Simulation summary

HISS run on O-site vacancy in an amorphous InGaZnO4 model cooled at 3 K/ps, 168-atom sample no. 3, Fermi level at the conduction band minimum, against ½O2 (remark: a learned potential made the glass; not checked against measurements) finished: formation plus migration energy for long-range diffusion, from the lowest-energy site, charge state +2 = 4.58 eV